Simulation summary

diamond cubic silicon in Fd3̄m, Fe–H defect pair (Feᵢ–Hᵢ), charge +2, spin 3/2, about Cs symmetry, nucleus: Si with 4 Si at 2.35 to 2.41 Å and 1 Fe at 2.77 Å, 2.77 Å from the atom with the most spin, mean of 2 alike | PBEsol on HSE06 geometries | integrated spin magnetization in the atom's Voronoi volume: -0.001 electrons